First-principles data

When the reaction CH2N* → HCN* + H* on Al-terminated Al3Ta(110) is calculated with harmonic transition-state theory on r²SCAN+rVV10//rev-vdW-DF2 (remark: the same calculation in rev-vdW-DF2 missed its lab check on barriers; a lower minimum than the products' lies just after the saddle), the log10 of the reverse rate constant in s⁻¹ at 300 °C, per site at unit coverages is 7.9. When the gas-phase dissociative ionization e⁻ + GaCl(NMe3) → GaCl + NMe3⁺ + 2 e⁻ is calculated with B2GP-PLYP-D3(BJ)//ωB97X-D3(BJ) (remark: not checked against measurements), the 0 K thermochemical limit for the reaction is 8.34 eV. We ran harmonic transition-state theory on optB88-vdW//rev-vdW-DF2 on the elementary step CHOH* + * → CH* + OH* on Ru(0001) (remark: the same calculation in rev-vdW-DF2 missed its lab check on barriers) and found that its lg(k_fwd/s⁻¹) at 200 °C is 10.4, its lg(k_fwd/s⁻¹) at 300 °C is 10.9, its lg(k_fwd/s⁻¹) at 400 °C is 11.3 and its log10 of the reverse rate constant in s⁻¹ at 300 °C, per site at unit coverages is -0.6. We ran r²SCAN on r²SCAN+rVV10 geometries on a surface Ir atom (bonded to 9 Ir, and to Cl and Ti of the adsorbate; 0.1 Å above the adsorbate-free surface's top heavy atom) beside the adsorbed product of the step TiCl3* → TiCl2* + Cl* (earlier: TiCl4 dissociates at its bond to Cl) on clean Ir(111) surface (surface concentration Γ = 0.98 nm⁻²) (remark: the product may have lower forms) and found that its net Bader charge of the iridium atom in the ground state is 0.01 e and its Bader charge on Ir in the core-hole state, including the charge of the hole is -0.14 e. When one N2 molecule in fluorinated silicate glass (SiOF) containing 7 at.% F (Si₃₆F₈O₆₈ cell) (at rest in the lowest-energy site of one cell, centered 2.98 Å from the nearest atom of the pristine glass, shortest contact N–F 3.07 Å) is calculated with r²SCAN+rVV10 (remark: the glass is a bond-switching model), the molecular Bader charge is 0.00 e, the internuclear distance of the molecule's bond is 1.112 Å, the Δr_max of the host atoms is 0.22 Å and the strain energy of the glass network is 0.00 eV. We ran r²SCAN + Boltzmann transport with electron-phonon scattering on hcp cadmium (remark: the phonons aren't converged) and found that its ρ_ph along the a axis at 295 K is 11.6 μΩ-cm, its ρ_ph along the c axis at 295 K is 19.8 μΩ-cm, its phonon-limited resistivity 3/Tr(σ) at 295 K is 13.5 μΩ-cm and its electron mean free path λ at 295 K, from the ρλ product and the phonon-limited resistivity is 9.18 nm. We ran r²SCAN+SOC + Boltzmann transport with a constant mean free path on Hf5CuPb3 (P63/mcm) (r2SCAN structure) (remark: the same calculation in r2SCAN missed its lab check; may not be converged; so anisotropic that a polycrystal's value can lie far from the mean) and found that its apparent carrier density 1/(e·abs(⟨R_H⟩)) at 295 K is 13.0 ×10²² cm⁻³ and its Hall-effect mobility at 295 K per nm of carrier mean free path is 0.227 cm² V⁻¹ s⁻¹. We ran r²SCAN on a Ga atom (neighbours O at 1.84, 1.85, 1.89 and 1.89 Å; nearest metal Zn at 2.76 Å; 3.62 Å from the defect) at interstitial H (charge 0; as H on metal; nearest metals Zn at 1.8 Å, Zn at 1.9 Å, Zn at 3.0 Å, Ga at 3.2 Å and Zn at 3.3 Å) in amorphous Ga-Zn oxide (Ga:Zn = 1:1) (remark: a learned potential made the glass; the structure isn't a minimum in HSE06; this form is never the stable one in HSE06) and found that its s-projected atomic spin population (PAW sphere) is -0.001 electrons, its on-site p spin magnetisation within the PAW radius is -0.002 electrons and its d-orbital spin population in the atom's PAW sphere is 0.002 electrons. We ran harmonic transition-state theory on optB88-vdW//rev-vdW-DF2 on the elementary step SiIOCH₃* + * → CH₃O* + SiI* on Si-terminated NbSi₂(101̄2) (remark: the same calculation in rev-vdW-DF2 missed its lab check on barriers; a pose with a barely broken bond is lower; the barrier may be too low, as DFT didn't follow the whole path) and found that its log10 of the reverse rate constant in s⁻¹ at 300 °C, per site at unit coverages is 5.9. When Ni₂Zn₃Si (Fd3̄m) (DFT-r2SCAN optimised crystal structure) is calculated with LAK + Boltzmann transport with a constant mean free path (remark: the same calculation in r2SCAN missed its lab check), the apparent carrier density 1/(e·abs(⟨R_H⟩)) at 295 K is 2.84 ×10²² cm⁻³ and the Hall-effect mobility at 295 K per nm of carrier mean free path is 1.69 cm² V⁻¹ s⁻¹. We ran rev-vdW-DF2//r²SCAN+rVV10 on the ligand transfer O* + Htfac → O-H* + tfac* (tfac = trifluoroacetylacetonate), which hands tfac to a top Si atom (originally bonded to 4 O) on amorphous SiO2 with 1.4 free OH per nm² (1.45 nm² cell) (remark: not checked against measurements; one patch of a glass that a learned potential made; other bonds change too; the site is in a strained three-membered ring; the surface is metastable, as it has a lower form) and found that its reverse activation barrier, E_a,rev is 1.33 eV. When an α-In2Se3-type monolayer of In2S3 (in a form with sixfold metals and the middle anion centred (AbCaB), on its own relaxed lattice) is calculated with LDA (remark: not checked against measurements), the energy relative to the polar phase is -46.54 meV per 5-atom cell. We ran ωB97M-V//ωB97X-D3(BJ) on the formation of the OsO₂F₂⁺/O⁻ ion pair in electron collisions with free OsO₃F₂ molecules (remark: not checked against measurements) and found that its 0 K thermochemical limit for the reaction is 12.18 eV. When the gas-phase ion-pair formation e⁻ + CuCl(SMe2) → CuCl⁻ + Me2S⁺ + e⁻ is calculated with r²SCAN-D4//ωB97X-D3(BJ) (remark: not checked against measurements), the 0 K thermochemical limit for the reaction is 8.88 eV. We ran r²SCAN on cleavage through a sheet of Ni on Cu sites in the (111) plane of Cu (copper) (Fm3̄m) (nickel sheet concentration 4.52/nm², equivalent to 1 in every 4 primitive planar cells, neutral supercell, split at an interlayer distance of 2.06 Å and then relaxed, Ni on the exposed face) and found that its partial charge on nickel from Bader analysis is -0.10 e, its d_min(Ni-Cu) is 2.447 Å and its height h_Ni above the highest host surface atom is -0.08 Å. When LaOs4Sb12 (Im-3) (r2SCAN structure) is calculated with HSE06 + Boltzmann transport with a constant relaxation time (remark: the same calculation in r2SCAN missed its lab check on Hall coefficients for a constant mean free path), the weak-field ordinary Hall coefficient at 295 K is 24.4 ×10⁻¹⁰ m³/C.